{"formula": "CaTe (100)/BaSnO₃ (110) junction, coincidence cell 2", "xc": "r²SCAN+rVV10 with HSE06 band edges", "valence band discontinuity ΔE_v (positive if higher in CaTe) [eV]": 2.71, "conduction band discontinuity ΔE_c (positive if higher in CaTe) [eV]": 2.15}
{"formula": "Na₂S (111)/SrTiO₃ (100) junction", "xc": "r²SCAN+rVV10 with HSE06 band edges", "valence band discontinuity ΔE_v (positive if higher in Na₂S) [eV]": 1.14, "conduction band discontinuity ΔE_c (positive if higher in Na₂S) [eV]": 1.39}
{"formula": "CuPN₂ (101)/TiO₂ (100) (P4₂/mnm) junction", "xc": "r²SCAN+rVV10 with HSE06 band edges", "valence band discontinuity ΔE_v (positive if higher in CuPN₂) [eV]": 0.457, "conduction band discontinuity ΔE_c (positive if higher in CuPN₂) [eV]": 0.371}
{"formula": "GaS (0001)/CaCrO₄ (100) junction", "xc": "r²SCAN+rVV10 with HSE06 band edges", "valence band discontinuity ΔE_v (positive if higher in GaS) [eV]": 2.41, "conduction band discontinuity ΔE_c (positive if higher in GaS) [eV]": 1.13}